First-principles data

Calculations on Ti₅Si₃ deposition via 5 TiI₄(g) + 30 SiH₂Cl₂(g) → Ti₅Si₃(s) + 20 SiCl₃I(g) + 16 H₂(g) + 7 SiH₄(g) with rev-vdW-DF2 (remark: this method missed its lab check, putting depositions too far uphill) yield an electronic reaction energy of 3.35 eV, a reaction free energy with each gas at 1 bar (200 °C) of 0.56 eV, a reaction free energy with each gas at 1 bar (300 °C) of 0.14 eV and a reaction free energy with each gas at 1 bar (400 °C) of -0.30 eV.
With RPBE//rev-vdW-DF2, we obtain for the reaction 3/2 ScCp2Cl(g) + SiH4(g) → ScSi(s) + 1/2 ScCl3(g) + 3 CpH(g) + 1/2 H2(g) (remark: this method missed its lab check, putting depositions too far uphill) an electronic reaction energy of 1.96 eV, a reaction free energy with each gas at 1 bar (200 °C) of 0.91 eV, a reaction free energy with each gas at 1 bar (300 °C) of 0.68 eV and a reaction free energy with each gas at 1 bar (400 °C) of 0.46 eV.